Calculated properties

Calculations on MgCdAl2In2S8 (Imm2) with DFT-PBE yield a theoretical band gap of 1.85 eV.
Calculations on a neutral vacant Sn site (Va(Sn)) in half-Heusler MgAuSn (24-atom supercell, referenced to the pure elements) with DFT-PBEsol yield an energy of formation of 1.94 eV.
Calculations on the (10-10) surface of 4H-SiC (P63mc) (5.3 Å film, hydrogen-capped) with DFT (LDA) yield a theoretical band gap of 3.20 eV. Experiment gives bulk SiC (4H, P63mc) a band gap of 3.27 eV (298 K).
With DFT-PBE, we obtain for a neutral vacant Ge site (Va(Ge)) in MgGeTi2O6 (R3) (40-atom supercell, referenced to the pure elements) an energy of formation of -0.59 eV.
Calculations on Se substituting for S in rock-salt LaS (Fm-3m) (3.7% Se) with DFT-PBEsol yield an electronic DOS in a window of about ±0.4 eV centered on the Fermi energy of 0.498 states/eV per atom.
Calculations on Al2PAs (P-4m2) with DFT-PBE yield a highest Γ-point phonon frequency of the simulation cell of 402.6 cm-1.
Calculations on P substituting for Ge (site 1 of 7) in Ge7Si3 (Cm) (1 in 21) with revPBE (remark: doubtful: it includes the strain energy of another functional's geometry) yield a substitutional energy of 0.52 eV.
Calculations on a (100) slab of Au-Cu-Sn compound Au3CuSn4 (C2/m) (10.8 Å thin film) with DFT-PBEsol yield an electronic DOS in a window of about ±0.2 eV centered on the Fermi energy of 0.478 states/eV per atom.